When Al2Si5As2 (space group P3m1, no. 156) is calculated with Boltzmann transport at a constant relaxation time (r2SCAN's bands fitted to HSE06's, with spin-orbit coupling), the (S²σ)_max for electron doping (CRTA, τ = 10 fs, T = 300 K) is 14.0 μW/(cm K²), the n-type PF_max (best axis, 300 K, τ = 10 fs) is 21.0 μW/(cm K²), the maximum p-type power factor at 300 K (τ = 10 fs) is 3.7 μW/(cm K²), the p-type PF_max (best axis, 300 K, τ = 10 fs) is 8.3 μW/(cm K²), the undoped Seebeck coefficient at 300 K is -298 uV/K and the electron m*_cond at n = 10²⁰ cm⁻³ and 300 K is 0.37 m_e.